DFT results

compound; case; method; remark; shortest Mo–Co distance between the molecule and the surface (Mo in the molecule, Co in the surface) [Å]; shortest O–Co distance between the molecule and the surface (O in the molecule, Co in the surface) [Å]; shortest F–Co distance between the molecule and the surface (F in the molecule, Co in the surface) [Å]; maximum Mo-O bond strain in the molecule on adsorption [%]; q_Bader of the adsorbed molecule [e]
bare Co(0001); MoOF4 adsorbed, 0.84 nm² cell; r2SCAN+rVV10; the adsorbed molecule has a nearly broken bond; 2.36; 1.94; 2.03; 23; -1.52